Simulation summary

Formula  Space group  System  Theory  Remark  Result
transfer of one bromine atom from ScBr3* to the surface, leaving ScBr2*, on Al3Sc(111) (Al/Sc-terminated, 5.2 preadsorbed C2H5/nm²)  -  periodic surface cell of 1.16 square nanometres  harmonic transition-state theory on rev-vdW-DF2  this method missed its lab check on clean surfaces' barriers; the layer rearranges into a higher form than its reference, and a lower one may exist; getting through the layer probably has a higher barrier; may be too fast, as any rise to the separated fragments isn't counted  200 °C forward rate constant, log10(k/s⁻¹) 2.8; 300 °C forward rate constant, log10(k/s⁻¹) 4.4; 400 °C forward rate constant, log10(k/s⁻¹) 5.6; log10 of the reactive sticking probability at 300 °C, assuming no blocking by the layer -1.7
amorphous oxide with a metal composition of In:Ga:Zn = 2:1:2  -  O atom (bonded to 1 In and 2 Ga; 3.69 Å from the defect) at interstitial H (charge +1; as a hydroxyl; nearest metals In at 2.6 Å, In at 2.7 Å, Ga at 2.7 Å, In at 2.8 Å and In at 3.0 Å)  r2SCAN  such values missed their lab check; a learned potential made the glass  ¹⁷O quadrupolar coupling constant C_Q 5.34 MHz; EFG tensor asymmetry 0.60
NbC  Fm-3m, cubic  Sn_i migration  optB86b-vdW on r2SCAN geometries  not checked against measurements  E_m (3D) 3.97 eV; solution energy at the highest saddle point, relative to bulk Sn 15.15 eV; true interstitial energy above the ground-state configuration on a host lattice site 2.41 eV; activation energy for migration as a true interstitial, with no stop on a host atom's site 1.57 eV
the reaction Co(tmeda)Cl2* → CoCl2* + tmeda* on Si-terminated CoSi2(111) precovered with 8.1 Cl per nm²  -  1.49 nm² cell, tmeda: tetramethylethylenediamine  rev-vdW-DF2  this method missed its lab check on clean surfaces' barriers; the surface itself rearranges; the clean surface was searched harder than the layer; only an estimate, as no saddle converged; it binds differently on the clean surface  E_TS(covered) − E_TS(clean), both relative to the gas phase 3.00 eV
amorphous Ga-Zn-O with Ga:Zn = 2:1  -  Ga atom (bonded to 5 O; 3.60 Å from the defect) at an O vacancy holding one H (charge +1; as H on metal; the missing O was bonded to 2 Ga and 1 Zn; nearest metals Ga at 1.7 Å, Zn at 1.8 Å, Ga at 3.0 Å, Zn at 3.3 Å and Ga at 3.5 Å)  r2SCAN  such values missed their lab check; a learned potential made the glass; the sign means little, as η is near 1  ⁷¹Ga quadrupole coupling C_Q (eQV_zz/h) -11.3 MHz; EFG tensor asymmetry 0.99
Re(0001) (clean surface)  -  C atom (in C2H6N; bonded to 3 H and N; one of 2 alike) of the adsorbed product of the step SiMe3(NMe2) → SiMe3* + NMe2*, surface coverage 0.95 nm⁻²  r2SCAN ΔSCF on r2SCAN+rVV10 geometries  not checked against measurements; the product may have lower forms  core-level C 1s binding-energy shift (relative to C bonded to 3 H and N in gaseous SiMe3(NMe2), after adding the adsorbate-free surface's work function) -0.88 eV; initial-state C 1s CLS (ref.: C bonded to 3 H and N in gas-phase DMATMS, work function Φ of the adsorbate-free surface added) 1.77 eV; final-state term of ΔE_B(C 1s) relative to C bonded to 3 H and N in gaseous (CH3)3SiN(CH3)2 (adsorbate-free work function φ added to the surface E_B) -2.65 eV
near-interface hydrogen interstitial in a-Al2O3/ML-MoS2  -  0.4 Å into the monolayer MoS2 from interface 2, bonded to 1 O at charge +1, bonded to 1 Al at charge -1, Fermi level at the VBM of monolayer MoS2, against H2 molecules  HISS  one site in one model; not converged with the cell's size; its depth differs with its charge; not checked against measurements  ΔE_f, charge state -1 2.09 eV
Ge(100)-(2×1), with one Br on each dimer atom  -  etch step (*Ge)2(*GeBr)GeBr + HCl(g) → (*Ge)2GeBrCl + *GeHBr (HCl breaking the Ge-Ge dimer bond), 1.28 nm² cell  RPBE//r2SCAN+rVV10  not checked against measurements  binding energy of the reactant to the surface (negative if bound) 0.01 eV; product energy relative to the separated reactants 1.47 eV
As-doped InP (F-43m, 3.1×10²⁰ cm⁻³, 1.56% of P sites substituted)  -  periodic doping, neutral charge state, lattice vectors held at pristine r2SCAN+rVV10 values, SOC off  r2SCAN  the same calculation in HSE06 missed its lab check  computed change in the gap between the host-like VBM and CBM on doping -0.008 eV
AlRu  Pm-3m, cubic  stretched along [210], otherwise unconstrained  r2SCAN  past the first instability in r2SCAN  stiffness of the softest long-wavelength acoustic mode at a tensile strain of 17.5% 31.7 GPa
amorphous In-Zn-O with In:Zn = 1:2  -  O atom (bonded to 1 In and 3 Zn; 3.09 Å from the defect) at interstitial H (charge +1; as a hydroxyl; nearest metals Zn at 2.3 Å, In at 2.7 Å, Zn at 2.8 Å, In at 2.9 Å and Zn at 3.0 Å)  r2SCAN  not checked against measurements; a learned potential made the glass; includes a lasting rearrangement of the glass; without the cell's charged background, about 0.2 eV higher per unit of positive charge; with the core hole its sign may differ  initial-state oxygen 1s core-electron binding energy minus its mean value in the film without defects 0.04 eV; initial-state O 1s core-level binding energy shift relative to the same atom in the defect-free structure -0.42 eV
gaseous CoCp(thf)  -  name: (cyclopentadienyl)(tetrahydrofuran)cobalt  G0W0@ωB97X-D3(BJ)//ωB97X-D3(BJ)  not checked against measurements  ionization energy of occupied level 13, counted from the highest, degenerate levels grouped 12.6 eV; ionization energy of occupied level 14, counted from the highest, degenerate levels grouped 12.8 eV; ionization energy of occupied level 15, counted from the highest, degenerate levels grouped 12.8 eV; ionization energy of occupied level 16, counted from the highest, degenerate levels grouped 12.9 eV; ionization energy of occupied level 17, counted from the highest, degenerate levels grouped 13.0 eV; ionization energy of occupied level 18, counted from the highest, degenerate levels grouped 13.4 eV
the aqueous cleavage of the Hf-O bond of Hf(OH)F2-OHf(OH)3 (a cluster model of HfO2) by acid hydrolysis with H3O⁺  -  3 further explicit waters, etchant at 1 mol/L, hydrolysis  r2SCAN-D4/SMD//B3LYP-D4  this method missed its lab check; the change with temperature is unreliable; the metal has fewer neighbors than in many solids, so may react far more easily than its film; the metal may hold too few waters; ωB97M-V's barriers on metals are below measured ones; forms with a further bridge, which can be much lower, were left out  lg(k/s⁻¹) per bond from Eyring theory at 80 °C and c(etchant) = 1 mol/L 3.2; lg(k/s⁻¹) per bond from Eyring theory at 160 °C and c(etchant) = 1 mol/L 5.0
IrSi  Pnma, orthorhombic  vacancy-mediated migration of lanthanum, substitutional on the Si site, paired with a Si vacancy, b < a < c setting  RPBE on r2SCAN geometries  not checked against measurements; may not be converged with the cell's size; the host rearranges differently round the pair and the lone vacancy; in the lowest pair an atom of Ir has filled the Si vacancy and left its own site empty  solute–vacancy binding energy (positive = attractive) 2.47 eV
α-quartz SiO2  -  Cd_Si defect, charge +1, spin 3/2, about C1 symmetry, nucleus: Si with 4 O at 1.59 to 1.66 Å, 3.78 Å from the atom with the most spin  r2SCAN on HSE06 geometries  a lower, rearranged state exists  integrated spin magnetization in the atom's Voronoi volume -0.012 electrons
monoclinic HfO2  P21/c, monoclinic  Sc_Hf-V_O complex, lowest-energy structure taken separately for each charge  HSE06  not checked against measurements  relaxation volume of the defect with charge -1, electron chemical potential at the VBM -0.7 Å3; relaxation volume of the defect with charge -1, electron chemical potential at the CBM -0.8 Å3; sensitivity of the defect formation energy to biaxial tensile strain in the (001) plane, charge state -1, electron chemical potential at the VBM -34 meV/%; linear coefficient of E_f(ε) for uniaxial stress in the [100] direction, ε > 0 in tension, charge state -1, ε_F at the VBM -41 meV/%
zircon (ZrSiO4)  -  Mo_Zr defect  HSE06  -  d_NN(Mo–O) at q = +2 1.97 angstrom; Mo off-site displacement, q = +2 0.00 angstrom; d_NN(Mo–O) at q = +1 2.06 angstrom; Mo off-site displacement, q = +1 0.00 angstrom; d_NN(Mo–O) at q = 0 2.04 angstrom; Mo off-site displacement, q = 0 0.20 angstrom
Ga–O bond-breaking reaction of the Ga2O3 model cluster Ga(OH)2(H2O)-OGa(OH)2(H2O) with AcOH in water  -  plus 3 explicit H2O, etchant conc. 1 M, route beginning with attachment of the incoming group to the metal  LC-ωPBE-D3(BJ)/SMD//B3LYP-D4  this method missed its lab check; the metal has fewer neighbors than in many solids, so may react far more easily than its film; the metal may hold too few waters; ωB97M-V's barriers on metals are below measured ones; forms with a further bridge, which can be much lower, were left out  lg(k/s⁻¹) per bond from Eyring theory at 25 °C and c(etchant) = 1 mol/L 4.9
InGaZnO4 (amorphous, low density, 5.53 g/cm³)  -  O atom (neighbours Ga at 1.87 Å (which has 5 O), Ga at 1.90 Å (5 O), Zn at 1.93 Å (4 O)), quenched, defect-free, sample ID 7, 1 eV broadening applied, energy calibrant: measured ZnO peak  r2SCAN with a full core hole  not checked against measurements; a learned potential made the glass  oxygen K-edge photoabsorption cross section at peak 1 of 2 1.26 Mb; O K-edge XAS peak cross-section (peak 2 of 2) 0.77 Mb
a free-standing (100) film of 6 cation layers cut from rutile (P42/mnm) SnO2  -  2×1 cell, with 2 × (O replaced by 2 F) on each face per 30 Å² cell  one-shot HSE06 on r2SCAN+rVV10 orbitals and geometries  not checked against measurements; the k-mesh can miss a band edge  mean IE of the two faces 10.78 eV; depth of the conduction band minimum below the vacuum level, averaged over both faces 7.45 eV; computed energy gap (counting any surface states) 3.32 eV
gaseous AcOtBu  -  name: tert-butyl acetate  binary-encounter-Bethe (BEB) theory on G0W0 levels//ωB97X-D3(BJ)  not checked against measurements  total cross section for ionization by electron impact at 12 eV 0.210 Å²; total cross section for ionization by electron impact at 15 eV 1.53 Å²; total cross section for ionization by electron impact at 20 eV 5.63 Å²; total cross section for ionization by electron impact at 30 eV 12.0 Å²; total cross section for ionization by electron impact at 50 eV 17.7 Å²; total cross section for ionization by electron impact at 70 eV 19.1 Å²
Ta2N  P-31m, trigonal  vacancy-mediated migration of cadmium, Ta-site substitutional–vacancy pair, vacancy also on the Ta site  RPBE on r2SCAN geometries  the same calculation in r2SCAN missed its lab check  activation energy of diffusion at a fixed vacancy concentration 3.33 eV
an extra Ga atom in amorphous NbN  -  relaxed from the largest voids, mean over sites  RPBE on r2SCAN geometries  the same calculation in r2SCAN missed its lab check; a learned potential made the glass; other atoms move most in some hops; an estimate, as the glass settled further at some sites; single hops understate the barrier to diffusion  solution energy at the easiest hop's saddle against bulk Ga 3.24 eV
ZrHfO4  Pc, monoclinic  F_O-W_Hf complex, polar orthorhombic phase, Hf and Zr in alternate (001) planes, charge 0, spin 3/2, on the O site with 2 Hf and 1 Zr at a mean 2.11 Å, about C1 symmetry, nucleus: W with 5 O at 2.04 to 2.16 Å and 1 F at 2.20 Å, part of the defect and with the most spin  r2SCAN on HSE06 geometries  -  integrated spin magnetization in the atom's Voronoi volume 2.136 electrons
conversion of surface-bound N2O to surface-bound N2 and one O adatom on Rh(111) with acac preadsorbed at an areal density of 1.9 nm⁻²  -  1.57 nm² cell, acac: acetylacetonate  harmonic transition-state theory on rev-vdW-DF2  this method missed its lab check on clean surfaces' barriers  200 °C forward rate constant, log10(k/s⁻¹) 12.4; 300 °C forward rate constant, log10(k/s⁻¹) 12.5; 400 °C forward rate constant, log10(k/s⁻¹) 12.7; log10(k_rev/s⁻¹) at 300 °C, per site at unit coverages -9.7; log10 of the reactive sticking probability at 300 °C, assuming no blocking by the layer 0.0
Hf0.5Zr0.5O2:(La,W) in the polar Pca2₁ phase, on 6.25% and 3.12% of cation sites respectively  -  fully relaxed at zero stress, one Zr15Hf14La2WO64 special quasirandom structure, uniform switching path that exchanges the polar and spacer layers  r2SCAN+rVV10  -  average relative displacement of anions and cations on polarization reversal 0.562 angstrom; average dynamical charge per anion along the switching path -1.96 e
cubic Sc2O3  Ia-3, cubic  Mg_Sc-V_O complex, lowest-energy structure taken separately for each charge  HSE06  not checked against measurements  ΔE^f (q = +1, E_F = E_v, hydrostatic, ΔV/V_0 = -1.5%) -8 meV; ΔE^f (q = +1, E_F = E_v, hydrostatic, ΔV/V_0 = +1.5%) -2 meV; strain-induced change in formation energy of the defect in charge state +1 with the Fermi level at the valence band maximum, most favourable orientation, (001) biaxial strain of -2% 9 meV; strain-induced change in formation energy of the defect in charge state +1 with the Fermi level at the valence band maximum, most favourable orientation, (001) biaxial strain of +2% 45 meV; strain-induced shift in formation energy for the lowest-energy defect orientation, uniaxial stress along [110], -1% strain, q = +1, E_F = E_VBM -21 meV; strain-induced shift in formation energy for the lowest-energy defect orientation, uniaxial stress along [110], +1% strain, q = +1, E_F = E_VBM -13 meV
Cu2O  Pn-3m  interstitial Mn, in the growth that favours it most, with chemical potentials relative to the elements of -3.22 eV for Mn  r2SCAN with HSE06 band edges  a lower state may be missing; the guest may have taken a host atom's site; not checked against measurements  formation energy at the VBM for charge state +1 3.18 eV; defect formation energy at mid-gap 4.19 eV
substitutional N on the O site in amorphous Ga-Zn-O (Ga:Zn = 1:1)  -  mean over sites, E_F = E_CBM, vs. ½N2 and ½O2  DD-PBE0  a learned potential made the glass; not checked against measurements, and a related check on crystals missed; a single hole may be bound too weakly  ΔE_f (charge 0) 4.64 eV
missing O atom near the interface of noncrystalline SiO2 with the β-Ga2O3(-201) surface  -  6.1 Å into the β-Ga2O3 from interface 1, total charge +1, reaction: H in the O vacancy → the vacancy + H on a nearby anion  r2SCAN  one path at one site in one model; only H's modes are counted; not checked against measurements  zero-point energy correction to the forward activation energy, with hydrogen -0.049 eV; forward-barrier shift from zero-point motion with deuterium -0.035 eV; zero-point contribution to the barrier of the back reaction with hydrogen -0.161 eV; zero-point shift of the backward barrier, ²H -0.114 eV; reaction ZPE change, products minus reactants, with ¹H 0.111 eV; ΔZPE of reaction for D 0.079 eV
amorphous In-Ga-Zn oxide (In:Ga:Zn = 3:2:1)  -  102 O atoms, defect-free, quenched sample 3  HSE06 on r2SCAN geometries  such values missed their lab check; a learned potential made the glass  overall mean magnitude of the ¹⁷O NMR quadrupolar coupling C_Q 3.79 MHz; ⟨abs(C_Q)⟩ of ¹⁷O over the 49 sites with 3 metal–O bonds each 4.88 MHz; ⟨abs(C_Q)⟩ of ¹⁷O over the 52 sites with 4 metal–O bonds each 2.80 MHz
Al-doped BaZrO3 perovskite with 1 Al on Zr sites and 1 interstitial hydrogen per 8 f.u.  -  lowest-energy configuration found, zero stress, space group Pm, pseudocubic axes with a ≤ b ≤ c  PBEsol on r2SCAN+rVV10 geometries  not checked against measurements; its symmetry isn't settled  mean Born dynamical charge of hydrogen in the a direction 0.75 e; site-averaged b-axis Born effective charge of hydrogen 0.37 e; mean Born effective charge Z*_cc of H 0.81 e